DFT results

Ge5 Nb1 Si3 Ti3 [P2], neutral vacant germanium site (next to 5 Ge, 2 Nb and 3 Ti), pure-element reservoirs, 36-atom supercell by HSE06 (remark: doubtful: it includes the strain energy of another functional's geometry) → defect formation energy 1.77 eV